Calculated properties

According to r2SCAN+rVV10, H₂S adsorbed on the bare W₂N(001) surface (tetragonal, β-Mo₂N structure) (0.68 intact molecules per nm²) (remark: the clean slab may have lower forms; the surface is metastable, as it has a lower form; at best metastable, as a reacted form is lower in r2SCAN+rVV10; a bond of the surface opens) has a shortest S-W bond length between adsorbate and surface of 2.53 Å, a shortest H···N hydrogen-bond distance (adsorbate S-H donor) of 2.17 Å and a largest change in S-H bond length on adsorption of 0.026 Å.